DFT results

HSE predicts that Ca10 F16 Se3 [No. 25] has a calculated band gap of 2.37 eV.
r²SCAN gives O3-NaScO2 (carriers: electrons, per-atom: 0.1) a superconducting temperature with 0.1 electrons per atom in r2SCAN of 4.7 K, a superconducting temperature by anisotropic theory with 0.1 electrons per atom in r2SCAN of 5.2 K, an electron-phonon coupling λ with 0.1 electrons per atom in r2SCAN of 0.50 and a logarithmic mean energy of the phonons that couple with 0.1 electrons per atom in r2SCAN of 34.7 meV.
r²SCAN gives the scandium gallium nitride ScGa3N4 [No. 8] an energy of formation of -0.89 eV/atom.
HSE gives the yttrium scandium nitride Y2ScN3 [No. 164] a calculated least direct gap of 1.64 eV.
GGA-PBEsol gives the B4 Be1 Cr3 Si1(114) surface [No. 44] (non-spin-polarized) a surface energy of 2.57 J/m2.
an index that was given by hand predicts that CuCoO2 delafossite (gap: HSE06, wavelength: 248, period: 100, width: 30, height: 150) (remark: a lower bound, with an index that was given by hand) has a wire-grid extinction ratio at 248 nm of 66.1 dB.
r²SCAN predicts that the copper silicide Cu4Si [No. 198] has a bulk modulus of 164 GPa.
r2SCAN+rVV10 gives the aluminum selenide AlSe [No. 160] a net moment of 0.00 μB/atom.